Compound; Symmetry; System; Functional; Specific surface energy [J m⁻²]
Mn2Fe2Co; R-3m; (0001) surface; r2SCAN; 2.31